DFT results

Al5Pd4Y2 in Fmmm by r²SCAN → E_f -0.87 eV/atom
CO5Yb2 in Cmcm by r²SCAN → average QTAIM charge of Yb 2.18 e, average QTAIM charge of C 2.38 e, average QTAIM charge of O -1.35 e
LaNi3P2 in C2/m by r²SCAN → average QTAIM charge of La 1.52 e, average QTAIM charge of Ni 0.02 e, average QTAIM charge of P -0.79 e
lithium tantalate in R3m by r²SCAN → mean Bader basin volume V_Bader of Li 4.0 Å³, mean Bader basin volume V_Bader of Ta 9.2 Å³, mean Bader basin volume V_Bader of O 16.0 Å³
AmAtF in P4/nmm by r2SCAN+rVV10 → ab-plane hole mass 38 m_e
Ag2O8P2Zr in P-3 by r²SCAN → elastic modulus c15 2.4 GPa
In2AlAsSe3 in Cm by r2SCAN+rVV10 → theoretical smallest valence-to-conduction band separation at the same k-point 0.92 eV
O8Pd7 in Pm-3 by r²SCAN → electric field gradient Vzz at O -7.34 ×10²¹ V/m², quadrupole asymmetry parameter for oxygen 0.00, absolute value of eQV_zz/h at the oxygen nucleus 4.55 MHz, highest O NQR frequency 1.36 MHz
Au2Ca2In in Immm by r²SCAN (remark: metallic, and in good metals electrons carry most of the heat) → Pugh's ductility index (B/G) 2.68, longitudinal acoustic velocity 3.34 km/s, transverse elastic wave velocity vt 1.66 km/s, average acoustic velocity 1.87 km/s, Debye temp. 191 K, amorphous limit of the lattice thermal conductivity 0.44 W/mK
HfMn2Pd9 in P4/mmm by r²SCAN → Mn spin moment magnitude (with SOC) 4.16 Bohr magnetons
CaHgSn in P63/mmc by r²SCAN → CIELAB lightness L* 84, a* value -4, b* (CIELAB color) 12, CIE 1976 a,b chroma 13
FeIrSb2Ti2 in R3m by r²SCAN → Fe local moment 1.90 Bohr magnetons
Mg2STe in R3m by r2SCAN+SOC → energy separation of the spin-split valence bands 0.00 meV, spin splitting of the conduction band 0.00 meV
Ge2HoIr in Immm by r²SCAN → mean imaginary part of the interband dielectric function from 800 to 2500 nm 24
CsF3Na in C2/m by HSE06 → theoretical bandgap energy 2.59 eV
Al4AuCa2Pd in Amm2 by r²SCAN → plasma frequency ωp 4.64 eV, root mean square (RMS) electron velocity on the Fermi surface 6.87 ×10⁵ m/s, resistivity–mean free path product (ρλ) 16.7 ×10⁻¹⁶ Ω m², ħω_p,min 4.11 eV, max. plasma freq. 5.24 eV, resistivity–mean free path product along the best axis 14.0 ×10⁻¹⁶ Ω m²
InRu2Sn in P4/mmm by r²SCAN → plasma frequency ωp 5.68 eV, root mean square (RMS) electron velocity on the Fermi surface 8.25 ×10⁵ m/s, resistivity–mean free path product (ρλ) 12.7 ×10⁻¹⁶ Ω m², ħω_p,min 5.41 eV, max. plasma freq. 5.81 eV, resistivity–mean free path product along the best axis 12.2 ×10⁻¹⁶ Ω m²
GaGePd14 in Amm2 by r²SCAN → mean atomic volume 14.9 Å^3/atom
NiS2Ti6 in P-62m by r²SCAN → R(450 nm) 52 %, R(550 nm) 57 %, R(633 nm) 61 %, R(650 nm) 61 %
AcAgMg2 in Cmcm by r²SCAN → CIELAB lightness L* 86, a* value -1, b* (CIELAB color) 4, CIE 1976 a,b chroma 4
La3Si4 in Immm by r²SCAN → ε″ (interband, 3 eV) 15, ε″ (interband, 5 eV) 8.7
Ag5Br5F2 in C2/m by r²SCAN → electric field gradient Vzz at F -3.18 ×10²¹ V/m², quadrupole asymmetry parameter for fluorine 0.49
SSiY2 in I41/amd by r²SCAN → E_f -1.62 eV/atom
C8H10FN3O5 in P21 by r2SCAN+rVV10 → elastic modulus c46 -3.4 GPa